First-principles data

r²SCAN run on amorphous InGaZnO4 quenched at 270 K/ps, O atom (bonded to 1 In and 3 Zn; to 2 In and 2 Zn without the defect; 2.92 Å from the defect) at an O vacancy holding one H (charge -1; as H on metal; the missing O was bonded to 1 In, 1 Ga and 1 Zn; nearest metals Zn at 1.5 Å, Ga at 2.0 Å, In at 2.8 Å, In at 3.2 Å and Ga at 3.3 Å) (remark: not checked against measurements; a learned potential made the glass; it may ionize in a larger cell; metals trap two of the electrons, and in HSE06 such forms are almost never as stable as charge +1; without the cell's charged background, about 0.2 eV higher per unit of positive charge; with the core hole its sign may differ) finished: initial-state O 1s binding-energy shift (relative to its element's mean in the defect-free film) = -0.23 eV, initial-state O 1s binding-energy shift (relative to the same atom without the defect) = -0.42 eV